## intermetallic Dy3TiBi5 (space group Pbcm)
r2SCAN+rVV10 results
theoretical density: 10.19 g/cm3
energy above the lowest-energy combination of other phases: 144 meV atom⁻¹
DOS at the Fermi level: 0.55 per eV per atom

## CeRu6B3 (space group P-6)
DFT-r2SCAN results
theoretical density: 9.90 g/cm3
energy above the lowest-energy combination of other phases: 317 meV atom⁻¹
atomization energy per atom: 6.13 eV per atom
DOS at the Fermi level: 0.98 per eV per atom

## bismuth triazide (space group P-1)
r2SCAN+rVV10 results
theoretical density: 4.14 g/cm3
energy above the lowest-energy combination of other phases: 567 meV atom⁻¹
atomization energy per atom: 4.05 eV per atom

## YMO (space group R3)
r2SCAN+U results
theoretical density: 5.51 g/cm3
observed: YMnO3 (hexagonal, P63cm): density = 5.14 g/cm³ (single crystal)

## lithium yttrium selenide LiYSe2 (space group P3m1)
DFT-r2SCAN results
theoretical density: 4.16 g/cm3
energy above the lowest-energy combination of other phases: 21 meV atom⁻¹
atomization energy per atom: 4.63 eV per atom

## NaGaH3 (space group P21/c)
DFT-r2SCAN results
theoretical density: 2.24 g/cm3
atomization energy per atom: 2.36 eV per atom

## B2 ruthenium monosilicide
DFT-PBE results
theoretical density: 8.47 g/cm3
energy above the lowest-energy combination of other phases: 6 meV atom⁻¹
atomization energy per atom: 6.29 eV per atom
DOS at the Fermi level: 0.14 per eV per atom
observed: density = 8.5 g/cm³ (β, B2)

## copper manganese arsenide (space group Pnma)
DFT-r2SCAN results
theoretical density: 7.06 g/cm3
energy above the lowest-energy combination of other phases: 49 meV atom⁻¹
atomization energy per atom: 3.58 eV per atom